* L10 TiAl, point defect B_Al, 25% B: DFT-PBEsol density of states N(E) averaged over approximately EF ± 0.4 eV 0.802 states/eV per atom
* Al2 Fe1 Li1 Ni2 (Pm): DFT-PBE density of states N(E) averaged over approximately EF ± 0.4 eV 0.564 states/eV per atom, spin polarisation near the Fermi level -24.34 %, largest atomic spin magnetic moment 2.179 μ_B